Calculated properties

1. Y₂RuIrAl (Imm2, no. 44), ruthenium-99 Mössbauer spectra: r2SCAN meta-GGA isomer shift against Ru metal (Ru) -0.02 mm/s, quadrupole coupling (Ru) -1.22 mm/s, field gradient Vzz (Ru) -15.8 ×10²¹ V/m², field gradient's asymmetry (Ru) 0.29
2. moly disilicide (Pnma, no. 62): r2SCAN meta-GGA sunlight absorbed by an opaque piece 57 %, daylight through a 10 nm film 28 %, width of hyperbolic range 0.00 eV, mean interband ε2 from 800 to 2500 nm 5.8
3. MgInGaS4 (I-4): r2SCAN meta-GGA electron density of states mass 0.29 m_e, effective density of conduction states at 300 K 3.8e+18 per cm³, distance to the next conduction band 0.98 eV, hole mass 1.2 m_e, hole density of states mass 3.7 m_e, effective density of valence states at 300 K 1.8e+20 per cm³
4. Eu₂O₂Te (I4/mmm, no. 139): r2SCAN meta-GGA plasma frequency 2.08 eV, rms Fermi velocity 1.84 ×10⁵ m/s, resistivity times mean free path 30.0 ×10⁻¹⁶ Ω m², lowest plasma frequency 0.52 eV, highest plasma frequency 2.52 eV, resistivity times mean free path along best axis 21.1 ×10⁻¹⁶ Ω m²
5. ZrMnGe (P4/nmm, no. 129): r2SCAN meta-GGA mean Bader basin volume (Zr) 15.9 Å³, mean Bader basin volume (Mn) 13.5 Å³, mean Bader basin volume (Ge) 23.0 Å³
6. Pd₅Se₂ (C2/c, no. 15): r2SCAN meta-GGA field gradient Vzz (Se) 2.23 ×10²¹ V/m², field gradient's asymmetry (Se) 0.57
7. K₄YU₃S₈ (R3̄m, no. 166): r2SCAN+rVV10 magnetisation 0.25 T, spin polarisation at Fermi level 100 %
8. ZnIn₆Sn (C2/m, no. 12): r2SCAN meta-GGA states at Fermi level with spin-orbit coupling 0.43 per eV per atom